Computed values

- CMoNTa [P3m1, #156], (11-20) surface plane, film 5.9 angstroms in thickness: PBE surface energy 2.40 J m⁻²
- ilmenite-type MgO3Sn [R-3, #148], (0001) surface plane, film 18.6 angstroms in thickness: r²SCAN (remark: doubtful: it includes the strain energy of another functional's geometry) surface energy 1.11 J m⁻²
- WC-type NNb [P-6m2, #187], (11-20) surface plane, film 7.3 angstroms in thickness: PBEsol surface energy 3.21 J m⁻²
- beta-MgPd3 [Pm-3m], (111) surface, 4.5 Å film: WC (remark: doubtful: it includes the strain energy of another functional's geometry) surface energy 1.50 J m⁻²
- CoPd2Ni2 [I4mm], (110) surface, 5.6 Å film: PET-OMat-S (machine-learned potential) surface energy 1.88 J m⁻²
- B2 AlCo [Pm-3m, #221], (110) surface plane, film 8.0 angstroms in thickness: PBE surface energy 2.17 J m⁻²
- Pb4CdTe5 [I4/m], (110) surface, 21.2 Å film: PBEsol surface energy 0.32 J m⁻²
- Ge2PdPt [Pmn21, #31], (010) surface plane, film 5.7 angstroms in thickness: PBEsol surface energy 1.52 J m⁻²
- Ni2Se2Tl [I4/mmm, #139], (101) surface plane, film 11.0 angstroms in thickness: PBE (remark: doubtful: it includes the strain energy of another functional's geometry) surface energy 0.30 J m⁻²
- As2PbPd2 [P4/nmm, #129], (100) surface plane, film 6.6 angstroms in thickness: PET-MAD-S 1.6 (machine-learned potential) surface energy 0.54 J m⁻²
- AuCu3Sn4 [P-3m1, #164], (10-10) surface plane, film 7.4 angstroms in thickness: PBE surface energy 0.70 J m⁻²
- Cu3Mg [R-3m, #166], (11-20) surface plane, film 6.8 angstroms in thickness: PET-OMAD-S (machine-learned potential) surface energy 1.16 J m⁻²
- B1 CaSe, (001) surface plane, film 14.7 angstroms in thickness: r²SCAN surface energy 0.45 J m⁻²
- BrF6K [R-3, #148], (11-20) surface plane, film 11.3 angstroms in thickness: MACE-MPA-0+D3(BJ) (machine-learned potential) surface energy 0.15 J m⁻²
- CoAgCu [I4mm], (110) surface, 5.5 Å film: EAM (force field) surface energy 1.33 J m⁻²
- AsF6Rb [R-3, #148], (11-20) surface plane, film 3.8 angstroms in thickness: LDA (remark: doubtful: it includes the strain energy of another functional's geometry) surface energy 0.33 J m⁻²
- Ag [R-3m], (10-11) surface, 7.4 Å film: PET-MAD-S 1.6 (machine-learned potential) surface energy 0.96 J m⁻²; vs measured: Ag (Fm-3m): mean surface energy 1.086 J/m²
- CoNiSi4 [P4/mmm, #123], (101) surface plane, film 6.2 angstroms in thickness: PBEsol surface energy 1.50 J m⁻²
- Ag2Ni3Sn2 [Cm, #8], (010) surface plane, film 6.0 angstroms in thickness: PBEsol surface energy 1.22 J m⁻²
- AcN [P63mc, #186], (10-10) surface plane, film 14.7 angstroms in thickness: PET-OMat-S (machine-learned potential) surface energy 0.61 J m⁻²
- AuNa2 [I4/mcm, #140], (101) surface plane, film 8.8 angstroms in thickness: PBEsol surface energy 0.41 J m⁻²
- Zn3S2Se [P3m1], (11-20) surface, 7.7 Å film: Stillinger-Weber (force field) surface energy 1.09 J m⁻²
- AsCs2PZr [Immm, #71], (100) surface plane, film 5.2 angstroms in thickness: PET-OMat-S (machine-learned potential) surface energy 0.18 J m⁻²
- GaInP2 [P3m1, #156], (11-20) surface plane, film 8.0 angstroms in thickness: PET-OMat-S (machine-learned potential) surface energy 0.52 J m⁻²
- AlBN2 [R3m], (11-20) surface, 7.2 Å film: PBEsol (remark: doubtful: it includes the strain energy of another functional's geometry) surface energy 1.30 J m⁻²
- AsNbPTa [Imm2, #44], (010) surface plane, film 3.4 angstroms in thickness: PBE surface energy 1.79 J m⁻²
- MgO2Zn [P3m1, #156], (11-20) surface plane, film 6.6 angstroms in thickness: PBE surface energy 1.10 J m⁻²
- Ta [Im-3m, #229], (110) surface plane, film 9.3 angstroms in thickness: PBEsol surface energy 2.57 J m⁻²; vs measured: Ta (bcc, Im-3m): mean surface energy 2.8 J/m²
- Co2NiSi2V [P21/m, #11], (010) surface plane, film 7.1 angstroms in thickness: PBEsol surface energy 2.73 J m⁻²
- MgCdS2 [P3m1], (11-20) surface, 8.1 Å film: r2SCAN+rVV10 surface energy 0.62 J m⁻²
- BCo2 [I4/mcm, #140], (101) surface plane, film 7.9 angstroms in thickness: SevenNet-l3i5 (machine-learned potential) surface energy 2.53 J m⁻²
- NaBiTe2 [R3m], (11-20) surface, 10.5 Å film: PBEsol surface energy 0.04 J m⁻²